InxGa1−xAs (x = 0.5625)–InxAl1−xP (x = 0.75) heterointerface on InP(001) by HSE06 + SOC -> conduction band offset (In0.75Al0.25P relative to In0.5625Ga0.4375As) 0.654 eV, valence band offset (In0.5625Ga0.4375As relative to In0.75Al0.25P) 0.504 eV, computed band gap Eg of In0.5625Ga0.4375As 0.601 eV, computed band gap Eg of In0.75Al0.25P 1.76 eV
Zn0.25Cd0.75Se/Hg0.1875Cd0.125Mg0.6875Se on InP(001) by HSE06 + SOC -> conduction band offset (Hg0.1875Cd0.125Mg0.6875Se relative to Zn0.25Cd0.75Se) 0.339 eV, valence band offset (Zn0.25Cd0.75Se relative to Hg0.1875Cd0.125Mg0.6875Se) 0.381 eV, computed band gap Eg of Zn0.25Cd0.75Se 1.51 eV, computed band gap Eg of Hg0.1875Cd0.125Mg0.6875Se 2.23 eV
InxGa1−xP (x = 0.5)–InxAl1−xP (x = 0.5) heterointerface on GaAs(001) by HSE06 + SOC -> conduction band offset (In0.5Al0.5P relative to In0.5Ga0.5P) -0.0130 eV, valence band offset (In0.5Ga0.5P relative to In0.5Al0.5P) 0.259 eV, computed band gap Eg of In0.5Ga0.5P 1.92 eV, computed band gap Eg of In0.5Al0.5P 2.16 eV
In0.625Ga0.375As0.6875P0.3125–AlAs heterointerface on In0.05Ga0.95As(001) by HSE06 + SOC -> conduction band offset (AlAs relative to In0.625Ga0.375As0.6875P0.3125) 0.467 eV, valence band offset (In0.625Ga0.375As0.6875P0.3125 relative to AlAs) 0.607 eV, computed band gap Eg of In0.625Ga0.375As0.6875P0.3125 0.907 eV, computed band gap Eg of AlAs 1.98 eV